Calculated properties

LAK on r2SCAN geometries gives an In atom (bonded to 6 O at 2.12 to 2.27 Å) in a-InGaZnO (In:Ga:Zn = 10:1:1) (melt-quench model no. 7, without defects) (remark: such values missed their lab check, which had only other elements; a learned potential made the glass) a ¹¹⁵In NQCC (C_Q) of -163 MHz.
r2SCAN+rVV10 gives one In adatom at the A step of Pd(111), the step with a square microfacet (remark: the slab's magnetism may be an artefact) an E_step − E_terrace (adatom at the lower step edge) of -0.808 eV.
B3LYP-D4/C-PCM gives the first transition state of Sc-O bond breaking in the aqueous etching of Sc₂O₃ by HF (modeled with the ScCl₂(H₂O)-OSc(OH)₂(H₂O) cluster) (3 further explicit waters, etchant at 1 mol/L, a path on which the metal first binds the new group; at this point: Sc-F forms) a Sc–O_LG distance (LG: leaving group) of 2.083 Å, an imaginary frequency (absolute value) of 121 cm⁻¹, a scandium–fluorine separation along the forming bond of 2.829 Å and an attack angle relative to the bond to the leaving group of 74 degrees.
HSE06 on r2SCAN+rVV10 geometries gives a van der Waals stack of two oppositely oriented MgI₂ monolayers in the AbC AcB arrangement (atomic planes listed from the bottom, A/B/C for anions and a/b/c for cations) (remark: not checked against measurements) a ΔV (electrostatic potential averaged over atomic sites, top layer − bottom layer) of 4.2 mV.
RPBE//r2SCAN+rVV10 predicts that the hydroxylated MgO(111) surface (13.1 bridging OH per nm²) after substitution of 3.3 OH per nm² with Br (0.92 nm² slab cell) has a shift of the vacuum level from the unmodified surface, relative to the potential deep in the slab of 2.80 eV.
r2SCAN ΔSCF on r2SCAN+rVV10 geometries predicts that a C atom (bonded to 3 H and B) of intact adsorbed BMe3 on bare (001) surface of C54-TiSi₂ (adsorption density 0.64 nm⁻²) (remark: its lab check passed, but had no case like this; the thin slab distorts; the surface is metastable, as it has a lower form; a bond of the surface opens) has a C 1s core-level binding energy (CLBE, Fermi-level reference, aligned to one measured peak) of 284.07 eV.
ωB97M-V/SMD//B3LYP-D4 gives the aqueous reaction H3PO4 + [SiF3(OAl(OH)3)]⁻ → SiF3(OP(O)(OH)2) + [Al(OH)4]⁻ (undissociated molecules at 1 mol/L in pure water, no explicit solvent) (remark: checked against only a few measurements) a ΔG at 25 °C of 65.9 kJ mol⁻¹ and an electronic energy difference ΔE_el (products minus reactants) of 68.8 kJ mol⁻¹.
r2SCAN molecular dynamics gives the recoil ejection of O from the surface of oxygen-modified germanium (100) (starting surface: clean, p(2×2) asymmetric dimers, amount added: 1.6 atoms/nm²) (1.28 nm² slab at 0 K, O launched at 7.325 eV along the outward normal from 0.10 Å below the top atom, 2 bonds to substrate Ge, single run) an O restoring force (t = 5.93 fs) of 4.64 eV/Å, an O restoring force (t = 13.09 fs) of 4.68 eV/Å, an O restoring force (t = 22.77 fs) of 1.22 eV/Å, an O restoring force (t = 34.34 fs) of 0.78 eV/Å, an O restoring force (t = 47.28 fs) of 0.45 eV/Å and an O restoring force (t = 63.71 fs) of 0.22 eV/Å.
r2SCAN with semicore states gives an O atom (bonded to 1 Ga and 2 Zn at 1.81 to 1.96 Å) in amorphous gallium zinc oxide with an atomic Ga:Zn ratio of 2:1 (melt-quench model no. 5, without defects) (remark: such values missed their lab check; a learned potential made the glass) a ¹⁷O quadrupolar coupling constant C_Q of 5.07 MHz.
r2SCAN predicts that Si at the Σ3 (112)[1-10] coherent twin boundary in bcc W (substitutional (W replaced), solute loading 2.71 atoms per nm²) has a closest Si-W approach of 2.64 Å, a q_Bader(Si solute) of -0.42 e and a grain boundary expansion relative to the clean boundary, measured along the boundary normal of -0.08 Å.
ωB97M-V/C-PCM//B3LYP-D4 predicts that Si-N bond breaking by H2O (aqueous, Si3N4 cluster model SiF₃-N(SiH₃)₂) (+6 explicit H2O, pure H2O, associative) (remark: this method missed its lab check) has a ΔG‡ of TS4 (Si–N bond scission) measured from the separated reactants at 25 °C of 14.4 kJ mol⁻¹ and a ΔG(separated reactants → product complex) at 25 °C of -9.5 kJ mol⁻¹.
LC-ωPBE-D3(BJ)/SMD//B3LYP-D4 with no outer waters predicts that the reaction [Ru(C₂H₄NO₂)(H₂O)₄]⁺ + C₂H₄NO₂⁻ ⇌ [Ru(C₂H₄NO₂)₂(H₂O)₂] + 2 H₂O in aqueous solution (ligand, in any protonation state: glycinate) (remark: the same calculation in ωB97M-V/SMD missed its lab check; the method's mean absolute error on like measurements is 10.4 log units) has a common logarithm of the equilibrium binding constant at 25 °C of 16.3.
harmonic transition-state theory on r2SCAN+rVV10//rev-vdW-DF2 predicts that dissociation of H from adsorbed AlH₂(N(CH₃)₂), leaving AlH(N(CH₃)₂)* with H* also adsorbed, on the Al-terminated (100) facet of NiAl (remark: the same calculation in rev-vdW-DF2 missed its lab check on barriers) has a base-10 logarithm of the forward reaction rate constant in s⁻¹ at 200 °C of 8.8, a base-10 logarithm of the forward reaction rate constant in s⁻¹ at 300 °C of 9.6, a base-10 logarithm of the forward reaction rate constant in s⁻¹ at 400 °C of 10.2, a log10 of the reverse reaction rate per site in s⁻¹ at unit coverages and 300 °C of 10.1 and a log10 of the reactive sticking coefficient at 300 °C of 0.0.
PBEsol with a finer k-mesh on r2SCAN+rVV10 geometries gives a polar orthorhombic Hf₀.₅Zr₀.₅O₂(001) thin film (space group Pca2_1) with silicon-terminated CoSi₂(001) top and bottom electrodes shorted together (8 cation planes thick, ordered alloy, fluorite-type CoSi2 strained to fit the film, abrupt single-domain model, polarization counted from cubic fluorite, with 1/2 F added for each outermost cation at its top interface, polarized toward the top interface) (remark: not checked against measurements; the electrode is strained by up to 5.1%; includes any change in the interface's reconstruction) an energy change from the stoichiometric interface (relative to F2 at 0 K, uncorrected) of -3.23 eV per F added.
r2SCAN predicts that the 13 O atoms (those within 4 Å of the defect) at an O vacancy holding one H (charge -1; as H on metal; the missing O was bonded to 1 Ga and 2 Zn; nearest metals Zn at 1.2 Å, Zn at 1.8 Å, Ga at 1.9 Å, Zn at 3.3 Å and Ga at 3.8 Å) in amorphous InGaZnO4 of low density (5.53 g/cm³) (remark: not checked against measurements; a learned potential made the glass; it may ionize in a larger cell; metals trap two of the electrons, and in HSE06 such forms are almost never as stable as charge +1; without the cell's charged background, about 0.2 eV higher per unit of positive charge) has an average initial-state O 1s BE shift vs. the same atoms in the defect-free cell of -0.11 eV.
PBEsol predicts that substitutional Mg on the Au site at the 1/2⟨110⟩ 60° dislocation in Au (Fm-3m, #225) (b = 1/2⟨110⟩, ξ ∥ ⟨110⟩, (111) glide plane, defect repeated periodically every 8.7 Å along the line) (remark: the same calculation in r2SCAN missed its lab check in other metals) has a defect–dislocation interaction energy, with attraction counted as positive of 0.04 eV.
r2SCAN on r2SCAN+rVV10 geometries predicts that a Ta atom (bonded to 5 N) of intact adsorbed Ta(NMe2)5 on fluorinated monoclinic HfO2(-111), with 18.3 F per nm² (coverage 0.76 per nm²) (remark: the surface is metastable, as it has a lower form; a bond of the surface opens) has a Bader effective charge of tantalum in the ground state of 2.51 e, a QTAIM charge of Ta in the presence of the core hole, including the hole's charge of 2.22 e and a Bader electrons gained by the adsorbate upon core-hole creation (overestimates the charge transfer) of 0.10.
HSE06 gives Zn at a substitutional site adjacent to a Co interstitial (Zn_Si–Coᵢ) in diamond cubic Si (Fd-3m, #227) (charge -1, spin 1, about C3v symmetry, nucleus: Si with 3 Si at 2.34 Å, 1 Zn at 2.43 Å and 1 Co at 2.65 Å, 2.65 Å from the atom with the most spin, mean of 3 alike) a Voronoi atomic spin population ρ of 0.007 electrons, an integrated s spin density inside the atomic PAW sphere of 0.004 electrons and a d-projected spin magnetization within the atom's PAW sphere of 0.001 electrons.
CCSD(T)//ωB97X-D3(BJ) predicts that the gas-phase conversion of GeCl(NH₂)₃ to Ge(NH₂)₄ via protonolysis by NH₃ with release of HCl has a Δ_rH(298 K) of 56.8 kJ mol⁻¹.
r2SCAN+rVV10 predicts that As substituting for Si at the coincidence interface of B20 CoSi(001) with two sheets of graphene (most stable site, solute coverage 1 atom/0.77 nm², coincidence of 4:15 surface cells, twist angle 15°, in-plane strain in graphene of 0.8% and -3%) (remark: an idealized interface, with no sites tried inside the graphene; r2SCAN probably overstates its magnetism; may not be fully relaxed; the host has moments that may be an artifact; the interface was relaxed in a higher electronic state) has a shortest As–Co interatomic distance involving the solute of 2.36 Å, a shortest As–Si interatomic distance involving the solute of 2.75 Å, a shortest As–C interatomic distance involving the solute of 3.21 Å, a Bader charge of solute As of -0.26 e and an atomic volume of the As solute (Voronoi) of 15.9 Å³.
harmonic transition-state theory on optB88-vdW//rev-vdW-DF2 predicts that SiH₂Cl₂* → SiH₂Cl* + Cl* on F-precovered, Si-terminated NbSi₂(10-12) (16.3 F/nm²) (slab cell with a surface area of 1.53 nm²) (remark: the same calculation in rev-vdW-DF2 missed its lab check on clean surfaces' barriers; the surface itself rearranges; the layer rearranges into a lower form than its reference; it may split as it lands; the layer has a lower arrangement that the search missed; the barrier may be far too high, as the path may not begin at the reactant's lowest pose; counts from the reactant's rearranged layer; the top may be too high, as its layer is in a higher form than the reactant's; may include a further rebuilding of the surface) has a base-10 logarithm of the forward reaction rate constant in s⁻¹ at 200 °C of -45.3, a base-10 logarithm of the forward reaction rate constant in s⁻¹ at 300 °C of -35.3 and a base-10 logarithm of the forward reaction rate constant in s⁻¹ at 400 °C of -28.2.
r2SCAN+rVV10 predicts that an unsupported 8-cation-layer Hf₀.₅Zr₀.₅O₂ (101) slab cleaved from the monoclinic P21/c phase (Hf and Zr on alternating planes, each surface covered with 2 H₂O per 41 Å² cell) (remark: not checked against measurements; sensitive to the arrangement of H; the k-mesh can miss a band edge) has a two-surface average ionization energy (IE) of 7.12 eV, an E_vac − E_CBM averaged over both faces of 2.56 eV and a calculated band-gap energy (counting any surface states) of 4.56 eV.
r2SCAN-D4/SMD//B3LYP-D4 gives the aqueous oxidation of the Si-Si bond of SiH(SiH3)(OH)-SiH3 (a cluster model of silicon) by peracetic acid with HF (3 further explicit waters, etchant at 1 mol/L, its parts already together, multistep oxidation) (remark: this method missed its lab check; the change with temperature is unreliable) a log10 of the Eyring rate constant per bond (s⁻¹) at 80 °C and 1 M preassociated etchant of 3.5.
HSE06 predicts that a Mg atom occupying a B lattice site adjacent to a B vacancy defect (MgB–VB) in zinc-blende BN (charge -1, spin 1/2, about C1 symmetry, nucleus: B with 4 N at 1.51 to 1.58 Å, 1.51 Å from the atom with the most spin) (remark: the ground state is unsure) has an e²qQ/h for ¹¹B of -0.49 MHz, an EFG asymmetry parameter η of 0.49, a Voronoi atomic spin population ρ of -0.007 electrons, an integrated s spin density inside the atomic PAW sphere of -0.004 electrons and an integrated p spin density inside the atomic PAW sphere of -0.012 electrons.